Formula  Space group  Theory  Average distance from Se to its 6 nearest neighbors [Å]
monoclinic Li2YScSe4  #10  r²SCAN  2.800
SrCaPb2TeSe3  Pm  HSE06  3.110